Computed values

Task: estimate the HSEsol result for the (10-10) surface of hexagonal BaO (No. 194) (d_slab = 7.8 Å).
Answer: computed energy band gap 2.69 eV
When bulk BaO (Fm-3m) is measured, the band gap is 4.2 eV (single crystal).

Q: What does r2SCAN+rVV10 give for monoclinic PbAl2TiO6 (No. 15)?
A: The volume is 13.3 Å³/atom.

Task: estimate the DFT-r2SCAN result for hexagonal In2BiSb3 (No. 187) (remark: doubtful: the k-mesh, or the interpolation on it, may be too coarse).
Answer: a-axis length 5.619 angstrom and length of lattice vector c 6.316 angstrom

Q: What does BEEF-vdW give for Cu2HfSSe2 (C2/m) (remark: doubtful: it includes the strain energy of another functional's geometry)?
A: The formation energy from the elements is -0.78 eV atom⁻¹.